First-principles data

HSE06 predicts that FeVSe2 (P21/c) has a computed Eg of 1.0 eV.

HSE06 gives Br3Ca6N2P (C2/m) a computed Eg of 3.0 eV.

r²SCAN predicts that CrPd12Sc3 (P4/mmm) has a computed Eg of 0.0 eV.

HSE06 predicts that O8P2RaW (C2/m) has a computed Eg of 1.8 eV.

r²SCAN predicts that Cr3N (C222_1) has a computed Eg of 0.0 eV.

r²SCAN gives CmS2 (P21/c) a computed Eg of 0.9 eV.

HSE06 gives C14H17N3S (P-1) a computed Eg of 2.4 eV.

HSE06 predicts that MgMoO4Zn (Imma) has a computed Eg of 1.6 eV.

HSE06 gives MgO6Ra2W (Fm-3m) a computed Eg of 4.4 eV.

r²SCAN predicts that Au2O16RaS4 (C2/m) has a computed Eg of 2.3 eV.

r²SCAN+rVV10 gives Ba2(CN2)BrCl (Cm) a computed Eg of 4.3 eV.

HSE06 gives K2PdPo2 (Immm) a computed Eg of 0.3 eV.